Computed values

compound; symmetry; case; functional; remark; result
Cd2MgZn3Se6; P1; -; DFT-HSE06; -; calculated band gap 2.19 eV
MgScGaS4; Imma; -; DFT-r2SCAN; -; hole mass (harmonic mean over directions) 0.566 m_e
NaCaClBr2; Cmcm; -; PET-OMat-S (machine-learned potential); -; "shear modulus (Hill average) 6.07 GPa; Young's modulus (Hill average) 16.43 GPa; highest zone-centre vibration of the computed cell 223.7 cm⁻¹; Poisson's ratio (Hill average) 0.353; longitudinal speed of sound in a polycrystal 3.001 km/s; transverse speed of sound in a polycrystal 1.431 km/s"
AuO2F6; P-1; at 4 GPa; r2SCAN+D3(BJ); -; largest spin moment on one atom 0.332 μB
Sr2Zn3Al; P-6m2; -; MACE-MPA-0 (machine-learned potential); -; bulk modulus 34 GPa
PdGa7; Fm-3m; -; SG4; -; energy of formation -0.13 eV per atom
SrMgAgSi2; I-4m2; -; DFT-HSE06; without LO-TO splitting; top optical phonon 423 cm⁻¹
Ti2HfBi; P4/mmm; -; PET-OMat-S (machine-learned potential); -; lowest optical phonon at the zone centre (negative if imaginary) 93.05 cm⁻¹
Ca3SnSe4; Pm-3m; -; DFT-PBEsol; -; elastic Debye temperature 294.8 K
CsK2InCl4; P2/m; -; PET-OMAD-S (machine-learned potential); -; bulk modulus 17 GPa
RbCl2F; P4/mmm; uniaxial strain ε = +1% along [100]; DFT-PBEsol; -; volume 26.7 Å³ per atom
LuRu2P2; I4/mmm; -; DFT-r2SCAN; -; lowest optical phonon at the zone centre (negative if imaginary) 92.45 cm⁻¹
TaNbAu; P4/nmm; -; AM05; -; energy of formation -0.11 eV per atom
LiAgTeBr6; R3; -; r2SCAN+D3(BJ); -; calculated band gap 2.33 eV
RbCdIrBr4Cl2; C2; -; HISS; -; "transverse speed of sound in a polycrystal 1.251 km/s; elastic Debye temperature 130.1 K"
HfMo2SiC4; P3m1; -; DFT-HSE06; -; density of states within about 0.2 eV of the Fermi level 0.160 states/eV per atom